{"formula": "AcSCl", "sg": "F-43m", "case": "(110) surface, 22.1 Å film", "xc": "DFT-PBEsol", "CBM depth below vacuum [eV]": 1.92}
{"formula": "ordered MgCo2As1.5P0.5", "sg": "Amm2, #38", "xc": "DFT-PBEsol", "average distance between As and its 5 nearest neighbours [Å]": 2.313}
{"formula": "MgGa", "sg": "Cmcm, #63", "xc": "hybrid DFT (HSE06)", "computed E_gap [eV]": 0.00}
{"formula": "AlSiP3", "sg": "Pnma, #62", "case": "(100) surface plane, film 5.9 angstroms in thickness", "xc": "HSEsol", "remark": "doubtful: the cells may differ in a second way, such as a distortion that only some of them made, so their differences needn't come from the stated change", "computed E_gap [eV]": 1.74}
{"formula": "Fe5NiB6", "sg": "Amm2", "case": "neutral Fe vacancy (site 1 of 3), 36-atom cell, from the pure elements", "xc": "DFT (r2SCAN)", "remark": "doubtful: it includes the strain energy of another functional's geometry", "E_form [eV]": 1.35}
{"formula": "ScAu2Al", "sg": "Fm-3m", "case": "Pb substituting for Al, 1 in 8", "xc": "hybrid DFT (HSE06)", "remark": "doubtful: it includes the strain energy of another functional's geometry", "substitutional energy [eV]": 0.97}
{"formula": "Zr2TiSn2Se10", "sg": "P3m1, #156", "xc": "r2SCAN+D3(BJ)", "lattice parameter a [Å]": 3.761, "c-axis lattice parameter [Å]": 30.80}
{"formula": "HfS2Cl2", "case": "Te substituting for Cl in a sheet, 1 in 12", "xc": "DFT-PBEsol", "CBM depth below vacuum [eV]": 5.34}